First-principles data

Formula, Symmetry, Case, Functional, Remark, Result
wurtzite InN, -, C dopant on a N site (CN), DFT-HSE06, "an unsure finite-size correction; unreliable, as a larger cell changes the relaxation energy greatly; this method missed its lab check on levels", mean phonon energy (hole capture at charge -1) 45 meV
AlSb, F-43m, W on Al's site, DD-RSH-CAM, "unreliable, as a larger cell changes the relaxation energy greatly", mean phonon energy (electron capture at charge +1) 23 meV
zinc-blende InP, -, Rh dopant on an In site (RhIn), DD-RSH-CAM, "a charge may not be stable; unreliable, as a larger cell changes the relaxation energy greatly", mean phonon energy (electron capture at charge +1) 23 meV
diamond-cubic Ge, No. 227, substitutional Au atom (AuGe), DD-RSH-CAM, "an unsure finite-size correction; unreliable, as a larger cell changes the relaxation energy greatly; this method missed its lab check on levels", mean phonon energy (electron capture at charge 0) 22 meV
cubic BAs, No. 216, Ta dopant on a B site (TaB), r²SCAN with HSE06 band edges, "unreliable, as a larger cell changes the relaxation energy greatly", mean phonon energy (electron capture at charge +1) 45 meV
zinc-blende GeSi, -, Pt dopant on a Ge site (PtGe), DD-RSH-CAM, "unreliable, as a larger cell changes the relaxation energy greatly", mean phonon energy (hole capture at charge -1) 34 meV
zinc-blende BP, F-43m, Cr on B's site, DFT-HSE06, "unreliable, as a larger cell changes the relaxation energy greatly; this method missed its lab check on levels", mean phonon energy (electron capture at charge +1) 39 meV
zinc-blende GaAs, F-43m, Bi on Ga's site, DFT-HSE06, "unreliable, as a larger cell changes the relaxation energy greatly", mean phonon energy (hole capture at charge 0) 19 meV
zinc-blende GaSb, F-43m, As on Ga's site, r²SCAN+rVV10 with HSE06 band edges, "an unsure finite-size correction; unreliable, as a larger cell changes the relaxation energy greatly", mean phonon energy (electron capture at charge +1) 19 meV
2H-WSe2, -, F dopant on a Se site (FSe), DD-RSH-CAM, "unreliable, as a larger cell changes the relaxation energy greatly; this method missed its lab check on levels", mean phonon energy (electron capture at charge +1) 16 meV
diamond cubic Si, Fd-3m, Co on Si's site, r²SCAN with HSE06 band edges, "unreliable, as a larger cell changes the relaxation energy greatly; this method missed its lab check on levels", mean phonon energy (electron capture at charge +1) 37 meV
wurtzite CdSe, P63mc, As on Se's site, DFT-HSE06, "unreliable, as a larger cell changes the relaxation energy greatly; not checked against measurements", mean phonon energy (electron capture at charge 0) 19 meV